Au(111) on Ba₂ZnO₃(010) was studied in r2SCAN+rVV10 (remark: this method failed a lab check: work of separation), where its work of separation W_sep equals 0.660 J/m^2.

Im-3m Cr(100) on Pm-3m SrZrO3(100) was studied in r2SCAN+rVV10 (remark: this method failed a lab check: work of separation), where its work of separation W_sep equals 2.40 J/m^2.

Within r2SCAN+rVV10, Sb₂Te₃(0001) on Rb₂TeCl₆(111) is found to have a work of separation W_sep of 0.225 J/m^2, a minimum distance across the interface d_min of 3.69 Å and an interface dipole of 0.128 eV.

Within r2SCAN+rVV10, Pna21 BiInO3(010) on P21/c As2Se3(010) is found to have a work of separation W_sep of 0.548 J/m^2, a minimum distance across the interface d_min of 1.76 Å and an interface dipole of -0.375 eV.

CsICl₂(123̄2) on CuInSe₂(110) was studied in r2SCAN+rVV10, where its work of separation W_sep equals 0.226 J/m^2, its minimum distance across the interface d_min equals 2.69 Å and its interface dipole equals -1.30 eV.

Within r2SCAN+rVV10, ZrC(100) on La₂SiO₅(101̄) (remark: this method failed a lab check: work of separation) is found to have a work of separation W_sep of 0.971 J/m^2.

BiSe₂(101̄) on Mg₃Sb₂(101̄1) was studied in r2SCAN+rVV10, where its work of separation W_sep equals 0.749 J/m^2, its minimum distance across the interface d_min equals 2.52 Å and its interface dipole equals 0.671 eV.

P-3m1 SnSe2(0001) on P63/mmc SrCuAs(0001) was studied in r2SCAN+rVV10, where its work of separation W_sep equals 0.985 J/m^2, its minimum distance across the interface d_min equals 2.97 Å and its interface dipole equals 3.09 eV.

YMg(111) on Zn(0001) was studied in r2SCAN+rVV10, where its work of separation W_sep equals 2.05 J/m^2, its minimum distance across the interface d_min equals 2.76 Å and its ΔΦ (YMg relative to Zn) equals -1.51 eV.

Li(100) on LaSn₃(100) was studied in r2SCAN+rVV10, where its work of separation W_sep equals 1.99 J/m^2, its minimum distance across the interface d_min equals 2.78 Å and its ΔΦ (Li relative to LaSn₃) equals -1.47 eV.

Within r2SCAN+rVV10, Ag₃PS₄(110) on ZnO(101̄0) is found to have a work of separation W_sep of 0.723 J/m^2, a minimum distance across the interface d_min of 2.25 Å and an interface dipole of 0.200 eV.

Within r2SCAN+rVV10, cubic ZrO₂(110) on Mg₃P₂O₈(011) is found to have a work of separation W_sep of 1.27 J/m^2, a minimum distance across the interface d_min of 1.95 Å and an interface dipole of -1.59 eV.

Sc₄C₃(100) on LiCl(100) was studied in r2SCAN+rVV10, where its work of separation W_sep equals 0.672 J/m^2, its minimum distance across the interface d_min equals 2.26 Å and its interface dipole equals 0.208 eV.

Within r2SCAN+rVV10, Pm-3m PbTiO3(100) on P4/nmm SnO(001) is found to have a work of separation W_sep of 0.566 J/m^2, a minimum distance across the interface d_min of 3.06 Å and an interface dipole of 0.896 eV.

Within r2SCAN+rVV10, LaPd₃(111) on WC(112̄0), fit 2 is found to have a work of separation W_sep of 3.89 J/m^2, a minimum distance across the interface d_min of 2.29 Å and a ΔΦ (LaPd₃ relative to WC) of -1.31 eV.

Within r2SCAN+rVV10, PtTe₂(0001) on Co₂FeAl(111) is found to have a work of separation W_sep of 2.69 J/m^2, a minimum distance across the interface d_min of 2.55 Å and a ΔΦ (PtTe₂ relative to Co₂FeAl) of 0.406 eV.